VNbB [I4/mmm, #139], (100) slab, 4.9 Å thick film by HSE06 -> density of states within about 0.2 eV of the Fermi level 0.716 states/eV per atom
PdPt$_2$Se$_6$ [P-31m, #162] by MS0 -> density of states within about 0.2 eV of the Fermi level 0.223 states/eV per atom
SnMn [P6/mmm, #191] by optB86b-vdW -> density of states within about 0.2 eV of the Fermi level 0.547 states/eV per atom, spin polarisation near the Fermi level -47.22 %, largest spin moment on one atom 2.346 μB
V2CAs2 [R-3m], sheet, 2 layers by r2SCAN+rVV10 -> density of states within about 0.2 eV of the Fermi level 0.641 states/eV per atom
Zr4Ag [I4/m], (110) surface, 15.1 Å film by LDA -> density of states within about 0.2 eV of the Fermi level 1.296 states/eV per atom
Sc2AsSb [P4/mmm] by rMS-RPBEl -> density of states within about 0.2 eV of the Fermi level 0.125 states/eV per atom
ThCd2 [P6/mmm], (11-20) surface, 12.5 Å film by r2SCAN+D3(BJ)-ATM (remark: doubtful) -> density of states within about 0.2 eV of the Fermi level 0.818 states/eV per atom
ZnCuMg$_4$, slab cut parallel to the (100) plane, about 13 Å thick, with calcium in place of the outermost magnesium by optPBE-vdW -> density of states within about 0.2 eV of the Fermi level 0.530 states/eV per atom